{"formula": "PtN2", "sg": "Pa-3", "case": "Au substituting for Pt, 1 in 8", "xc": "hybrid DFT (HSE06)", "ΔE_sub [eV]": 3.9}